Calculations on C12H10N2O3 (P-1) with r2SCAN+rVV10 yield a hole mass along the a-axis of 1.5 mₑ, an effective mass of holes at 3° to the ac-plane normal of 9.1 mₑ and a hole eff. mass (5° from ab-plane normal) of 13 mₑ.
With r2SCAN+rVV10, we obtain for K2TaCl4F2 (C2/m) a hole effective mass along [010] of 29 mₑ and a hole effective mass perpendicular to the ab plane of 30 mₑ.
With r2SCAN+U, we obtain for CaNi4O8 (R-3m) a hole eff. mass (ab plane) of 2.4 mₑ and a c-axis hole effective mass of 46 mₑ.
Calculations on MgMo3S4 (P-1) with r²SCAN yield a hole effective mass m_h* at 16° from the (100) normal of 1.3 mₑ, a m_h* (16° from c) of 1.9 mₑ and an effective mass of holes at 26° to the b-axis of 2.7 mₑ.
Calculations on HfNI (R-3m) with r2SCAN+rVV10 yield a hole eff. mass (ab plane) of 0.60 mₑ and a c-axis hole effective mass of 2.6 mₑ.
Calculations on C4H6N6O5 (P21) with r2SCAN+rVV10 yield a hole effective mass along [010] of 4.0 mₑ, a hole effective mass m_h* at 3° from the (100) normal of 7.1 mₑ and a m_h* (3° from c) of 11 mₑ.
Calculations on Na4ErY3Se8 (R-3m) with r2SCAN+rVV10 yield a hole eff. mass (ab plane) of 0.57 mₑ and a c-axis hole effective mass of 2.7 mₑ.
With r2SCAN+rVV10, we obtain for Cs2ReI4Cl2 (C2/m) a hole effective mass perpendicular to the ab plane of 0.64 mₑ, a hole effective mass along [010] of 0.67 mₑ and a hole mass along the a-axis of 10 mₑ.
Calculations on SrMoSiO5 (C2/c) with r2SCAN+U yield a c-axis hole effective mass of 0.26 mₑ and a hole effective mass along a* of 47 mₑ.
With r2SCAN+U, we obtain for Sr2Cr3O8 (P-1) an effective mass of holes at 5° to the b-axis of 2.1 mₑ, a hole mass along an axis tilted 19° from [101] of 3.5 mₑ and a hole eff. mass (24° from ab-plane normal) of 4.8 mₑ.
Calculations on BaCe2O4 (Pnma) with r2SCAN+U yield a hole effective mass along [010] of 9.4 mₑ.
With r2SCAN+U, we obtain for CoTi2O5 (Cmcm) a hole effective mass along [010] of 1.8 mₑ, a hole mass along the a-axis of 2.8 mₑ and a c-axis hole effective mass of 5.5 mₑ.
With r2SCAN+rVV10, we obtain for Li2SnGeCl6 (R3) a hole eff. mass (ab plane) of 13 mₑ and a c-axis hole effective mass of 5.1 mₑ.
Calculations on Ag2HgCl4 (I-4) with r2SCAN+rVV10 yield a hole eff. mass (ab plane) of 4.9 mₑ and a c-axis hole effective mass of 10 mₑ.
With r²SCAN, we obtain for K2BaCd2H8 (R-3m) a hole eff. mass (ab plane) of 1.6 mₑ and a c-axis hole effective mass of 3.2 mₑ.
With r²SCAN, we obtain for K2MnH5 (P4/mmm) a hole eff. mass (ab plane) of 46 mₑ and a c-axis hole effective mass of 0.30 mₑ.
With r2SCAN+rVV10, we obtain for Ag3Br2Cl (P3m1) a hole eff. mass (ab plane) of 1.1 mₑ and a c-axis hole effective mass of 3.3 mₑ.
With r2SCAN+U, we obtain for Na3CrCl6 (P-31c) a hole eff. mass (ab plane) of 11 mₑ and a c-axis hole effective mass of 16 mₑ.
With r²SCAN, we obtain for Li3CuF7 (Cm) a hole effective mass along [010] of 2.5 mₑ and a c-axis hole effective mass of 4.9 mₑ.
With r2SCAN+rVV10, we obtain for C13H12ClNO2 (P-1) a hole mass along the a-axis of 10 mₑ.
Calculations on K2AgSbCl6 (P-1) with r2SCAN+rVV10 yield a hole effective mass perpendicular to the ab plane of 0.27 mₑ, a m_h* along [1−10] of 0.86 mₑ and a hole mass along an axis tilted 2° from [110] of 1.1 mₑ.
Calculations on RbK2H3 (P-3m1) with r²SCAN yield a hole eff. mass (ab plane) of 1.6 mₑ and a c-axis hole effective mass of 1.6 mₑ.
With r2SCAN+U, we obtain for Er5Mo2O12 (C2) a hole eff. mass (4° from a) of 12 mₑ and a hole effective mass along [010] of 44 mₑ.
With r²SCAN, we obtain for CaPuO2(SeO3)2 (P-1) a hole effective mass m_h* at 5° from the (100) normal of 5.1 mₑ, a m_h* (5° from c) of 6.3 mₑ and an effective mass of holes at 15° to the b-axis of 14 mₑ.
With r2SCAN+rVV10, we obtain for RbY2AgS4 (Cmcm) a hole mass along the a-axis of 0.40 mₑ, a c-axis hole effective mass of 1.4 mₑ and a hole effective mass along [010] of 5.1 mₑ.
With r²SCAN, we obtain for PrGaTeO6 (P-31c) a hole eff. mass (ab plane) of 6.6 mₑ and a c-axis hole effective mass of 4.0 mₑ.
With r2SCAN+rVV10, we obtain for Cs3Na3CdBr8 (R-3m) a hole eff. mass (ab plane) of 3.8 mₑ and a c-axis hole effective mass of 16 mₑ.
With r2SCAN+rVV10, we obtain for CaSb3O4Br3 (I4mm) a hole eff. mass (ab plane) of 1.1 mₑ.
Calculations on C5H3N3O5 (Pna21) with r2SCAN+rVV10 yield a c-axis hole effective mass of 1.7 mₑ and a hole effective mass along [010] of 14 mₑ.
Calculations on RaHgF4 (C2/c) with r²SCAN yield a hole effective mass along [010] of 3.7 mₑ, a m_h* (15° from c) of 4.3 mₑ and a hole effective mass m_h* at 15° from the (100) normal of 7.8 mₑ.
Calculations on UBrF2 (Cmcm) with r2SCAN+U yield a c-axis hole effective mass of 25 mₑ, a hole effective mass along [010] of 27 mₑ and a hole mass along the a-axis of 29 mₑ.
With r2SCAN+U, we obtain for HfVO4 (C2/m) a hole effective mass along [010] of 2.6 mₑ and a hole mass along the a-axis of 3.8 mₑ.